| crystal | space group | case | theory | energy relative to the unstrained cell [meV/atom] | uniaxial stress, positive in tension [GPa] |
|---|---|---|---|---|---|
| CsRbLi$_{2}$Zn$_{2}$O$_{4}$ | C222 | +2% uniaxial strain along [001] | DFT (PBEsol) | 1.974 | 2.195 |